Computed values

When an O atom (bonded to 1 Ga and 2 Zn at 1.80 to 1.89 Å) in amorphous In-Ga-Zn oxide (In:Ga:Zn = 1:1:2) (defect-free, quenched sample 3) is calculated with r2SCAN (remark: such values missed their lab check; a learned potential made the glass), the oxygen-17 quadrupolar coupling C_Q is 4.83 MHz and the asymmetry parameter of the nuclear quadrupole interaction is 0.53.
We ran HSE06 on a Cu-on-Hf substitution in ZrHfO₄ [No. 7] (polar orthorhombic phase, Hf and Zr in alternate (001) planes, charge -1, spin 1, about C1 symmetry, nucleus: Cu with 5 O at 1.93 to 2.09 Å, part of the defect and with the most spin) (remark: not checked against measurements) and found that its CQ(⁶³Cu) is -15.9 MHz and its nuclear quadrupole coupling asymmetry η is 0.75.
When the reaction AlH₂I(g) + e⁻ → AlH₂⁺(g) + I(g) + 2e⁻ is calculated with CCSD(T)//ωB97X-D3(BJ) (remark: not checked against measurements), the thermodynamic threshold energy at 0 K is 10.68 eV.
We ran scalar-relativistic LDA on a two-atom system of uncharged P and Y in free space (lowest state identified, atoms colliding head-on, vs. initial relative kinetic energy) (remark: not checked against measurements) and found that its minimum approach distance at an energy of 1000 eV is 0.523 angstrom and its minimum approach distance at an energy of 3000 eV is 0.3481 angstrom.
When the reaction MoO2Cl2 → MoO2Cl* + Cl* at a full inhibitor layer of 1,2,4-triazole (bound by triazole → C2H3N3*; 2.6 per nm²), less one molecule per cell, on clean Mo(110) (slab cell with a surface area of 1.54 nm²) is calculated with r2SCAN+rVV10 (remark: not checked against measurements), the reaction energy from the separated reactants to the adsorbed products is -5.20 eV.
When tetragonal (P42/nmc) HfO2 with La on 6.25% of the cation sites, Al on 6.25% of the cation sites and compensating vacancies on 3.12% of the O sites (stress-free, one quasi-random Hf28La2Al2O62 cell) is calculated with LDA (remark: the same calculation in r2SCAN+rVV10 missed its lab check; the polar phase is strongly distorted; the tetragonal cell is distorted, and is tetragonal only on average), the energy referenced to the polar Pca21 structure is -45.5 meV per formula unit.
When an O atom (neighbours Ga at 1.93 Å (which has 5 O), Zn at 1.97 Å (4 O), In at 2.18 Å (5 O), In at 2.34 Å (4 O); 4.65 Å from the defect) at an O vacancy holding one H (charge 0; as H on metal; the missing O was bonded to 1 In, 1 Ga and 1 Zn; nearest metals Ga at 1.7 Å, Zn at 1.9 Å, Zn at 2.9 Å, In at 3.1 Å and In at 3.6 Å) in a-InGaZnO₄ at a low density of 5.24 g/cm³ is calculated with r2SCAN (remark: not checked against measurements; a learned potential made the glass; it may ionize in a larger cell), the isotropic hyperfine interaction constant of the ¹⁷O nucleus is -54.0 MHz, the ¹⁷O hyperfine principal value (smallest in magnitude) is -47.1 MHz, the ¹⁷O hyperfine principal value (intermediate in magnitude) is -47.2 MHz and the ¹⁷O HFC tensor principal value of greatest magnitude is -67.6 MHz.
We ran r2SCAN with semicore states on a Zn atom (bonded to 4 O at 1.90 to 2.04 Å) in amorphous 2:1:1 indium-gallium-zinc oxide (quenched structure 2, no defects) (remark: such values missed their lab check; a learned potential made the glass) and found that its zinc-67 quadrupolar coupling C_Q is 19.0 MHz.
When an isolated pair of neutral Be and Ru atoms (lowest electronic state found, classical scattering by the repulsive part of the potential, by centre-of-mass energy) is calculated with scalar-relativistic LDA (remark: not checked against measurements), the transport cross-section σtr at E = 100 eV is 2.09 Å², the transport cross-section σtr at E = 300 eV is 1.17 Å², the transport cross-section σtr at E = 1000 eV is 0.532 Å² and the transport cross-section σtr at E = 3000 eV is 0.222 Å².
We ran rev-vdW-DF2 on an ordered monolayer of the alcohol C10H5F17O (R-OH → RO* + H*, R = 1H,1H,2H,2H-perfluorodecyl, H* on a surface anion) on bare monoclinic HfO2(-111) (3.44 molecules per nm², 3 per cell) (remark: protons moved, so the layer isn't quite the equation's product) and found that its number of gauche defects in the chains is 2 per cell, its average number of bonds anchoring the adsorbate to the surface is 1 per molecule and its average O–Hf bond length (molecule–surface) is 2.12 angstrom.
We ran ωB97M-V//ωB97X-D3(BJ) on the gas-phase dissociation Al(OiPr)3 → Al(OiPr)2 + OiPr (remark: not checked against measurements) and found that its bond dissociation energy D_0 is 5.09 eV.
We ran HSE06 on interstitial O atom in a symmetric W(110)/amorphous HfO₂/W(110) structure (2.2 Å from the outermost electrode layer at interface 2, areal density 8.8×10¹³ cm⁻²) (remark: one site in one model; includes another atom's leaving its site; includes a wider rearrangement of the stack; not checked against measurements) and found that its E_f at the electrode's EF (O₂ molecule reference) is -4.65 eV.